Compound	System	Theory	Remark	Mean cation Bader charge in cation plane 1 [e]	Mean cation Bader charge in cation plane 2 [e]	Mean cation Bader charge in cation plane 3 [e]	Mean cation Bader charge in cation plane 4 [e]	Mean cation Bader charge in cation plane 5 [e]	Mean cation Bader charge in cation plane 6 [e]
a shorted capacitor of wurtzite AlN (0001) between CoSi2(110) electrodes	8 cation planes thick, fluorite-type CoSi2 strained to fit the film, abrupt single-domain model, planes counted from the interface that the polarization points away from	r2SCAN+rVV10	not checked against measurements	2.40	2.40	2.40	2.40	2.40	2.40
(111)-oriented polar orthorhombic Hf0.5Zr0.5O2 (space group Pca2_1) between short-circuited (0001)-oriented ruthenium electrodes	6 cation planes thick, ordered alloy, hcp Ru strained to fit the film, abrupt single-domain model, polarization counted from cubic fluorite, with 1/2 O removed for each outermost cation at its top interface, polarized toward the top interface, planes counted from the interface that the polarization points away from	r2SCAN+rVV10	not checked against measurements	2.56	2.67	2.67	2.67	2.67	2.30
a shorted capacitor of tetragonal (P4mm) KNbO3 (001) between SrO-ended SrVO3(001) electrodes	17 cation planes thick, ending in NbO2, cubic perovskite SrVO3 strained to fit the film, abrupt single-domain model, planes counted from the interface that the polarization points away from	r2SCAN+rVV10	not checked against measurements	2.80	0.83	2.85	0.83	2.85	0.83
a shorted capacitor of wurtzite Al0.67Sc0.33N (0001) between N-ended HfN(111) electrodes	8 cation planes thick, ordered alloy with zigzag chains of the rarer cation, rock-salt HfN strained to fit the film, abrupt single-domain model, planes counted from the interface that the polarization points away from	r2SCAN+rVV10	not checked against measurements; an electrode reconstructed	2.23	2.23	2.23	2.23	2.23	2.23
(001)-oriented polar orthorhombic Hf0.5Zr0.5O2 (space group Pca2_1) between short-circuited molybdenum-terminated MoN(0001) electrodes	8 cation planes thick, ordered alloy, NiAs-type MoN strained to fit the film, abrupt single-domain model, polarization counted from cubic fluorite, planes counted from the interface that the polarization points away from	r2SCAN+rVV10	not checked against measurements; the electrode is strained by up to 8.1%	2.49	2.67	2.67	2.67	2.67	2.67
short-circuited capacitor of tetragonal P4mm BaTiO3(001) with TiC(001) electrodes	16 cation planes thick, ending in TiO2 below and BaO above, rock-salt TiC strained to fit the film, abrupt single-domain model, polarized toward the top interface, planes counted from the interface that the polarization points away from	r2SCAN+rVV10	not checked against measurements; the electrode is strained by up to 8.2%	2.21	1.57	2.29	1.56	2.29	1.56
(001)-oriented polar orthorhombic ZrO2 (space group Pca2_1) between short-circuited tantalum-terminated TaN(111) electrodes	8 cation planes thick, rock-salt TaN strained to fit the film, abrupt single-domain model, polarization counted from cubic fluorite, planes counted from the interface that the polarization points away from	r2SCAN+rVV10	not checked against measurements; an electrode reconstructed	2.34	2.67	2.68	2.68	2.68	2.68
a shorted capacitor of wurtzite AlN (0001) between Ni-ended NiSi2(001) electrodes	8 cation planes thick, fluorite-type NiSi2 strained to fit the film, abrupt single-domain model, planes counted from the interface that the polarization points away from	r2SCAN+rVV10	not checked against measurements; an electrode reconstructed	2.39	2.39	2.40	2.40	2.40	2.40
a shorted capacitor of wurtzite GaN (0001) between C-ended TiC(111) electrodes	8 cation planes thick, rock-salt TiC strained to fit the film, single domain, planes counted from the interface that the polarization points away from	r2SCAN+rVV10	not checked against measurements; an interface reacted	1.24	1.61	1.62	1.62	1.62	1.62
(001)-oriented polar orthorhombic Hf0.5Zr0.5O2 (space group Pca2_1) between short-circuited titanium-terminated TiN(111) electrodes	8 cation planes thick, ordered alloy, rock-salt TiN strained to fit the film, abrupt single-domain model, polarization counted from cubic fluorite, with Ti in place of all the outermost cations at its top interface, polarized away from the top interface, planes counted from the interface that the polarization points away from	r2SCAN+rVV10	not checked against measurements; the film became distorted at an interface	1.95	2.66	2.67	2.67	2.67	2.64
a shorted capacitor of tetragonal (P4mm) BaTiO3 (001) between RuO2-ended SrRuO3(001) electrodes	17 cation planes thick, ending in BaO, cubic perovskite SrRuO3 strained to fit the film, abrupt single-domain model, with Sr in place of all the outermost cations at its top interface, polarized toward the top interface, planes counted from the interface that the polarization points away from	r2SCAN+rVV10	not checked against measurements	1.57	2.29	1.56	2.30	1.56	2.30
parallel-plate capacitor of wurtzite-type Al0.75Sc0.25N(0001) with both Cr(111) plates grounded	8 cation planes thick, ordered alloy with zigzag chains of the rarer cation, bcc Cr strained to fit the film, abrupt single-domain model, planes counted from the interface that the polarization points away from	r2SCAN+rVV10	not checked against measurements; the electrode is strained by up to 7.1%; an electrode reconstructed	2.24	2.26	2.26	2.26	2.26	2.26